Computed values

According to PBEsol, Rh2CoAl(110) (Fm-3m) (6.3 Å slab) has a magnetic moment of 0.75 μ_B/atom.

At the r2SCAN level, Se substituting for Cl in Cs2NaBiCl6 (Fm-3m) (1 in 18) shows an a-axis lattice constant of 10.92 Å, a mean distance between the dopant and its 2 nearest neighbours of 2.854 Å and a relative change in mean atomic volume of 1.124 %.

At the PBEsol level, a neutral missing selenium atom in MgAl2Se4 (I-4) (56 atoms per supercell) shows a calculated maximum bandgap in the neighbourhood of the Fermi energy of 2.281 eV and a calculated electronic gap between occupied and empty levels of 2.281 eV.

At the r2SCAN level, the (101) surface of CoNi5 (P4/mmm) (7.1 Å film) shows a N(E) within ~0.2 eV of E_F of 0.967 states/eV per atom, a spin polarization near E_F of -69.54 % and a max. atomic spin moment m_s of 2.071 μ_B.

According to mBEEF, Nb substituting for Zr in Zr2WGe2 (P4/mbm) (1 in 12) (remark: doubtful: it includes the strain energy of another functional's geometry) has a substitutional energy of 1.00 eV.

At the PBEsol level, La2Ti3MnB4 (C222) shows a mass density of 5.548 g cm⁻³, a mean NN distance of 2.330 Å, an a-axis lattice constant of 5.288 Å, a cell length b of 11.02 Å, a cell length c of 5.339 Å and a mean nearest-neighbour (NN) distance of manganese for a coordination number of 4 of 2.105 Å.

At the rev-vdW-DF2 level, TaMo2Se4S2 (Cm) shows a V/N of 19.9 Å^3/atom.

At the r2SCAN level, mercury on the zinc site (next to 12 Zn) in VZn7 (Fm-3m) (1 of 28 replaced) (remark: doubtful) shows a N(E) within ~0.4 eV of E_F of 0.339 states/eV per atom, a spin polarization near E_F of -26.61 %, a net spin magnetization integrated over the cell of 4.182 μ_B and a max. atomic spin moment m_s of 2.173 μ_B.

At the r²SCAN+rVV10 level, a neutral Rh-on-La antisite in La2Rh3Co2B4 (Fmmm) (33-atom cell) shows a N(E) within ~0.4 eV of E_F of 0.324 states/eV per atom.

According to HSE06, a neutral missing sodium atom (site 2 of 3) in Na5NpO6 (C2/m) (36 atoms per supercell) has a net spin magnetization integrated over the cell of 1 μ_B and a max. atomic spin moment m_s of 0.137 μ_B.

According to PET-OMat-S (machine-learned potential), Hf2NiGeSi (C2/m) has a Voigt–Reuss–Hill shear modulus of 80.57 GPa, a modulus of elasticity (Hill average) of 205.7 GPa, a VRH Poisson's ratio of 0.277, a polycrystalline P-wave velocity of 4.941 km s⁻¹, a polycrystalline transverse sound velocity of 2.745 km s⁻¹ and a Debye temperature Θ_D from the average sound velocity of 360.9 K.

According to rev-vdW-DF2, TiPt3S3TeSe4 (Cm) has a N(E) within ~0.4 eV of E_F of 0.259 states/eV per atom and a mixing enthalpy with respect to Cm TiPt3S3Se5 and Cm TiPt3S3Te5 of 3.702 meV/atom.

At the HSE06 level, Cs4MgAs2 (R-3m) shows a V/N of 49.2 Å^3/atom.

At the r2SCAN level, La2AsSe (P4/mmm) shows a formation enthalpy of -2.10 eV per atom.

According to r2SCAN, the (10-10) surface of PdNiSn2 (P-3m1) (3.5 Å film) has a specific surface energy of 1.08 J m-2.

At the RS-DDH level, In2GaP2As (Cm) shows a calculated maximum bandgap in the neighbourhood of the Fermi energy of 1.068 eV and a calculated electronic gap between occupied and empty levels of 1.068 eV.

At the PBEsol level, Ru3Co6Cu5 (P3m1) (remark: doubtful) shows a N(E) within ~0.4 eV of E_F of 0.945 states/eV per atom, a spin polarization near E_F of -25.85 % and a max. atomic spin moment m_s of 1.635 μ_B.

At the LDA level, Ti2MoNi(110) (P4/mmm) (4.4 Å slab) shows a N(E) within ~0.2 eV of E_F of 1.205 states/eV per atom.

At the r2SCAN level, Mg3PtAu2(110) (P4/mmm) (4.5 Å slab) shows a mean NN distance of 2.726 Å, a slab thickness d between the centres of the outermost atoms of 2.549 Å and a shortest interatomic distance of 2.681 Å.

According to PBEsol, a neutral missing bismuth atom in NaMnBi (P4/nmm) (24-atom supercell, referenced to the pure elements) has a formation enthalpy of 2.36 eV.

At the PET-OMat-S (machine-learned potential) level, ScNi5Al4 (P4/mmm) (remark: without LO-TO splitting) shows a highest-frequency Γ mode without LO–TO splitting of 357 cm⁻¹.

At the r2SCAN level, Co3NiSe7S (Cm) shows a N(E) within ~0.4 eV of E_F of 0.512 states/eV per atom.

According to HSE06, the (010) surface of MgHgS2 (Pna21) (8.1 Å film) has an electron affinity (EA) of 3.85 eV.

According to MS2, chalcopyrite BeGeAs2(110) (3.8 Å slab) has an ionization energy of 5.58 eV.

At the r²SCAN+D4 level, S substituting for P (site 1 of 5) in Al3B5P5As3 (P3m1) (1 in 15) (remark: doubtful: the cells may differ in a second way, such as a distortion that only some of them made, so their differences needn't come from the stated change) shows a substitutional energy of 1.17 eV.

According to HSEsol, MgZn4S4Se(100) (Imm2) (7.7 Å slab) has a calculated band gap E_g of 3.32 eV.

At the r2SCAN level, IrCuO4 (I41md) shows an a-axis lattice constant of 6.241 Å, a cell length c of 6.244 Å, a mass density of 8.733 g cm⁻³, a mean NN distance of 1.884 Å and a shortest interatomic distance of 1.874 Å.

According to r²SCAN+SOC, bismuth on the antimony site in BaLaPd2Sb2 (P-3m1) (1 of 8 replaced) (remark: doubtful) has a N(E) within ~0.4 eV of E_F of 0.418 states/eV per atom.

At the PBEsol level, tungsten on the vanadium site in Ti3VC2P2 (P3m1) (1 of 4 replaced) shows a N(E) within ~0.4 eV of E_F of 0.413 states/eV per atom.

According to r2SCAN, antimony on the magnesium site in MgZnSe2 (I-42d) (1 of 8 replaced) (remark: doubtful: the moment doesn't fit the electron count, so bands are partly filled on this k-mesh) has a net spin magnetization integrated over the cell of 0.705 μ_B and a max. atomic spin moment m_s of 0.214 μ_B.

According to r2SCAN, a (101)-oriented film of TaAs2 (~10 Å thick, outermost As replaced by Ge) has an electron work function of 4.71 eV.

According to optPBE-vdW, α-MoB2 (P6/mmm) has a N(E) within ~0.4 eV of E_F of 0.523 states/eV per atom.